melt-quenched amorphous InGaZnO4 (quench rate 270 K/ps), Ga atom (bonded to 4 O; 3.07 Å from the defect) at an O vacancy holding two H (charge 0; as two H on metals; the missing O was bonded to 1 In, 1 Ga and 2 Zn; nearest metals Ga at 1.8 Å, Zn at 2.0 Å, In at 2.2 Å, Zn at 2.3 Å and In at 3.6 Å) | DFT (r2SCAN) (remark: not checked against measurements; a learned potential made the glass; with the core hole its sign may differ) | initial-state contribution to the Ga 1s binding energy shift from the average over Ga atoms in the defect-free film 0.11 eV | initial-state ΔBE(Ga 1s) vs. the same atom without the defect 0.08 eV